{"compound": "H8Sn2Ti5", "space_group": "P4/mmm, #123", "method": "DFT-PBEsol", "logarithmically averaged phonon energy ħω_log [meV]": 14.0, "intrinsic London penetration depth [nm]": 100, "ξ_clean [nm]": 253, "electron–phonon coupling constant times mean square phonon energy [meV²]": 656}